Simulation summary

With r2SCAN+U+rVV10, we obtain for orthorhombic In2VBr4 (#55) an electron mass (along c) of 0.22 m_e, an electron mass (along a) of 0.64 m_e and an electron mass (along b) of 1.6 m_e.
With r2SCAN meta-GGA, we obtain for monoclinic Ag2BiScSe4 (#10) an electron mass (at 7° from c) of 0.19 m_e, an electron mass (at 7° from the normal to the bc plane) of 0.20 m_e and an electron mass (along b) of 0.27 m_e.
With r2SCAN meta-GGA, we obtain for AgH3C5O3S (P-1) an electron mass (at 15° from [110]) of 4.0 m_e, an electron mass (at 7° from [1−10]) of 6.5 m_e and an electron mass (at 3° from the normal to the ab plane) of 38 m_e.
With r2SCAN+rVV10, we obtain for orthorhombic KZnPuSe3 (#63) an electron mass (along c) of 1.9 m_e and an electron mass (along a) of 5.3 m_e.
With r2SCAN+rVV10, we obtain for orthorhombic CsLaTeCl2 (#63) an electron mass (along a) of 0.29 m_e and an electron mass (along c) of 0.30 m_e.
Calculations on monoclinic CsAu2F7 (#15) with r2SCAN meta-GGA yield an electron mass (at 17° from a) of 1.3 m_e and an electron mass (at 17° from the normal to the ab plane) of 28 m_e.
With r2SCAN meta-GGA, we obtain for orthorhombic distrontium germanide (#62) an electron mass (along b) of 0.15 m_e, an electron mass (along a) of 0.57 m_e and an electron mass (along c) of 0.63 m_e.
With r2SCAN meta-GGA, we obtain for LiCoPtS4 (Imma) an electron mass (along b) of 0.40 m_e, an electron mass (along c) of 0.52 m_e and an electron mass (along a) of 0.53 m_e.
Calculations on rhombohedral LaSb5O12 (#166) with r2SCAN meta-GGA yield an electron mass (in the ab plane) of 1.4 m_e and an electron mass (along c) of 1.8 m_e.
Calculations on Ca3Fe2Mo2O12 (P1) with r2SCAN+U yield an electron mass (at 6° from [111]) of 1.1 m_e, an electron mass (at 14° from [01−1]) of 3.8 m_e and an electron mass (at 17° from [1−10]) of 8.5 m_e.
With r2SCAN+U, we obtain for Ag4Ni3Sb2O10 (C2/m) an electron mass (normal to the ab plane) of 0.33 m_e, an electron mass (along b) of 0.51 m_e and an electron mass (along a) of 0.55 m_e.
With r2SCAN meta-GGA, we obtain for orthorhombic NaAg3F4 (#59) an electron mass (along c) of 0.53 m_e, an electron mass (along a) of 0.54 m_e and an electron mass (along b) of 0.65 m_e.